First-principles data

Within rVV10, Pt2MoS6 in C2/m, #12 is found to have a magnetization M of 0.20 μ_B/atom.
Within TASK, CaNiO2 in P4/mmm, #123 is found to have a magnetization M of 0.00 μ_B/atom.
Within r²SCAN, CrFe5Al2 in I4/mmm (+2.4% uniaxial strain along [001], other dimensions held) (remark: doubtful: it relaxed to a cell whose proportions differ from the given one's by over 8%) is found to have a magnetization M of 1.48 μ_B/atom.
Rh2CoNiAl4 in R-3m, #166 (on the lattice of Rh2CoPtAl4) was studied in GGA-PBEsol, where its magnetization M equals 0.06 μ_B/atom.
Within PBEsol+SOC, PdF2-type nickel fluoride in Pa-3, #205 (spins parallel) is found to have a magnetization M of 0.67 μ_B/atom.
Within r2SCAN+rVV10, CoMnO2F2 in Cmmm (on the lattice of CrMnO2F2) is found to have a magnetization M of 1.12 μ_B/atom.
Within PBEsol+U, ilmenite-type manganese metagermanate in R-3, #148 (-1.5% biaxial strain in the (0001) plane) is found to have a magnetization M of 0.00 μ_B/atom.
Within GGA-PBEsol, CaLaFe4Ge4 in P4/mmm, #123 is found to have a magnetization M of 0.22 μ_B/atom.
Hf2FeSi in Cmcm, #63 was studied in TM, where its magnetization M equals 0.13 μ_B/atom.
Within GGA-PBEsol, RuNi2Pt2Pd in P4mm (remark: doubtful) is found to have a magnetization M of 0.13 μ_B/atom.
Within GGA-PBEsol, PbPr2Sc2O7 in I4/mmm is found to have a magnetization M of 0.33 μ_B/atom.
CuMn2O4 (copper manganite) in Fd-3m, #227 (spins tetrahedral) was studied in DFT-LDA, where its magnetization M equals 0.00 μ_B/atom.